Computed values

According to r2SCAN, Hf$_{3}$Ni$_{4}$Bi$_{2}$Sb$_{2}$ (I$\bar{4}$2m, tetragonal) has a hole eff. mass (ab plane) of 0.38 m₀ and a hole effective mass along the c axis of 46 m₀. According to r2SCAN, SrZnGe2O6 (C2/c) has a hole effective mass at 18° from the a axis of 2.4 m₀, a m$_{h}$* along b of 10 m₀ and a hole effective mass m$_{h}$* at 18° from the (001) normal of 11 m₀. According to r2SCAN+U, Cr$_{4}$V$_{2}$O$_{9}$ (P$\bar{3}$c1, trigonal) has a hole eff. mass (ab plane) of 30 m₀ and a hole effective mass along the c axis of 17 m₀. At the r2SCAN+U level, Sr$_{2}$Ni(PO$_{4}$)$_{2}$ (P2$_{1}$/c, monoclinic) shows a m$_{h}$* along b of 4.2 m₀ and a hole effective mass along the c axis of 9.3 m₀. According to r2SCAN+U, Ti3O5(SO3) (P1) has a hole effective mass at 14° from the a axis of 5.3 m₀, a hole effective mass m$_{h}$* at 15° from the (001) normal of 12 m₀ and an effective hole mass at 5 degrees from the direction perpendicular to the a–c plane of 15 m₀. According to r2SCAN+rVV10, C$_{7}$H$_{5}$Cl$_{3}$O (P2$_{1}$/c, monoclinic) has a m$_{h}$* along b of 6.9 m₀ and a hole effective mass at 5° from [101] of 42 m₀. According to r2SCAN+rVV10, CuVP$_{2}$S$_{6}$ (P1, triclinic) has a hole effective mass at 11° from [110] of 1.8 m₀, a hole effective mass m$_{h}$* at 16° from the (001) normal of 3.1 m₀ and a hole effective mass at 15° from [1$\bar{1}$0] of 4.4 m₀. At the r2SCAN+U level, Co4Ta2O9 (P-3c1) shows a hole eff. mass (ab plane) of 18 m₀ and a hole effective mass along the c axis of 41 m₀. According to r2SCAN+U, magnetoplumbite-type LaFe$_{12}$O$_{19}$ has a hole eff. mass (ab plane) of 9.4 m₀. According to r2SCAN+rVV10, KErSnCl$_{6}$ (P312, trigonal) has a hole eff. mass (ab plane) of 6.4 m₀ and a hole effective mass along the c axis of 4.5 m₀. At the r2SCAN+rVV10 level, La2CuInSe4 (Cmcm) shows a m$_{h}$* along b of 0.73 m₀, an a-axis hole effective mass of 0.88 m₀ and a hole effective mass along the c axis of 2.4 m₀. According to r2SCAN, K$_{6}$MgO$_{4}$ (P6$_{3}$mc, hexagonal) has a hole eff. mass (ab plane) of 4.1 m₀ and a hole effective mass along the c axis of 4.1 m₀.